bare Cu(111) slab, inhibitor layer of 1,3-diisopropylimidazol-2-ylidene (bound by IiPr → IiPr*), 1.48 nm² cell, 0.7 molecules per nm² by transition-state theory on rev-vdW-DF2//r2SCAN+rVV10 (remark: r2SCAN+rVV10 missed its lab check on layers' densities and losses) => log10(k$_{des}$/s⁻¹) for molecular desorption at 150 °C -4.7, log10(k$_{des}$/s⁻¹) for molecular desorption at 250 °C -0.3, log10(k$_{des}$/s⁻¹) for molecular desorption at 350 °C 2.6, log10(k$_{des}$/s⁻¹) for molecular desorption at 450 °C 4.7
bare Ru(0001) slab, tetrakis(dimethylamido)titanium adsorbed on a full inhibitor layer of bis(dimethylamino)dimethylsilane (bound by SiMe2(NMe2)2 → SiC6H17N2* + ½ H2; 1.9 per nm²), 1.57 nm² cell by transition-state theory on r2SCAN+rVV10 (remark: not checked against measurements; with estimated vibrations) => log10(k$_{des}$/s⁻¹) for molecular desorption at 150 °C 11.9
bare W(110), (cyclopentadienyl)tris(dimethylamido)hafnium adsorbed on a full inhibitor layer of acetic acid (bound by AcOH → C2H3O2* + ½ H2; 7.4 per nm²), less one molecule per cell,, 1.48 nm² cell by transition-state theory on optB88-vdW//r2SCAN+rVV10 (remark: not checked against measurements; with estimated vibrations) => log10(k$_{des}$/s⁻¹) for molecular desorption at 150 °C 12.5
methylated amorphous SiO2 (a model of SiOCH), with 2.8 Si-CH3 and 1.4 OH per nm², H2 adsorbed on a full inhibitor layer of (diethylamino)trimethylsilane (bound by SiMe3(NEt2) + H* → SiC3H9* + C4H11N; 0.7 per nm²), 1.45 nm² cell by transition-state theory on ωB97M-V//r2SCAN+rVV10 (remark: r2SCAN+rVV10 missed its lab check on layers' densities and losses; one patch of a glass that a learned potential made; the slab may have a lower form) => log10(k$_{des}$/s⁻¹) for molecular desorption at 150 °C 12.8, log10(k$_{des}$/s⁻¹) for molecular desorption at 250 °C 12.8, log10(k$_{des}$/s⁻¹) for molecular desorption at 350 °C 12.8, log10(k$_{des}$/s⁻¹) for molecular desorption at 450 °C 12.7
amorphous Al$_{2}$O$_{3}$ surface bearing 7.2 OH groups per nm², full inhibitor layer of N,N-dimethylaniline (bound by PhNMe2 → PhNMe2*), 1.11 nm² cell, 0.9 molecules per nm² by transition-state theory on ωB97M-V//r2SCAN+rVV10 (remark: r2SCAN+rVV10 missed its lab check on layers' densities and losses; another form might fill its gaps; one patch of a glass that a learned potential made; the slab has a lower form; this layer may not form) => log10(k$_{des}$/s⁻¹) for molecular desorption at 150 °C 2.2, log10(k$_{des}$/s⁻¹) for molecular desorption at 250 °C 5.5, log10(k$_{des}$/s⁻¹) for molecular desorption at 350 °C 7.7, log10(k$_{des}$/s⁻¹) for molecular desorption at 450 °C 9.3
clean TiN(100), tricarbonyl(1,3-cyclohexadiene)ruthenium adsorbed on a full inhibitor layer of butylphosphonic acid (bound by BuPO3H2 → PC4H10O3* + ½ H2; 5.6 per nm²), less one molecule per cell,, 1.78 nm² cell by transition-state theory on optB88-vdW//r2SCAN+rVV10 (remark: not checked against measurements; with estimated vibrations) => log10(k$_{des}$/s⁻¹) for molecular desorption at 150 °C 10.3, log10(k$_{des}$/s⁻¹) for molecular desorption at 250 °C 11.8, log10(k$_{des}$/s⁻¹) for molecular desorption at 350 °C 12.8
amorphous Si3N4 with 4.3 NH2 and 4.3 NH per nm², (cyclopentadienyl)tris(dimethylamido)hafnium adsorbed on a full inhibitor layer of trichloro(propyl)silane (bound by Si(nPr)Cl3 + H* → SiC3H7Cl2* + HCl; 2.6 per nm²), 1.16 nm² cell by transition-state theory on rev-vdW-DF2//r2SCAN+rVV10 (remark: not checked against measurements; one patch of a glass that a learned potential made; the slab has a lower form; with estimated vibrations) => log10(k$_{des}$/s⁻¹) for molecular desorption at 150 °C 12.2
amorphous HfO$_{2}$ surface bearing 6.7 OH groups per nm², full inhibitor layer of diethyl sulfide (bound by Et2S → Et2S*), 1.19 nm² cell, 2.5 molecules per nm² by transition-state theory on r2SCAN+rVV10 (remark: this method missed its lab check on layers' densities and losses; one patch of a glass that a learned potential made; this layer may not form) => log10(k$_{des}$/s⁻¹) for molecular desorption at 150 °C 8.6, log10(k$_{des}$/s⁻¹) for molecular desorption at 250 °C 10.2, log10(k$_{des}$/s⁻¹) for molecular desorption at 350 °C 11.3, log10(k$_{des}$/s⁻¹) for molecular desorption at 450 °C 12.0
bare Mo(110) slab, tricarbonyl(cycloheptatriene)molybdenum adsorbed on a full inhibitor layer of butanal (bound by butanal → C4H7O* + ½ H2; 5.9 per nm²), 1.54 nm² cell by transition-state theory on optB88-vdW//r2SCAN+rVV10 (remark: not checked against measurements; with estimated vibrations) => log10(k$_{des}$/s⁻¹) for molecular desorption at 150 °C 10.8, log10(k$_{des}$/s⁻¹) for molecular desorption at 250 °C 12.2, log10(k$_{des}$/s⁻¹) for molecular desorption at 350 °C 13.1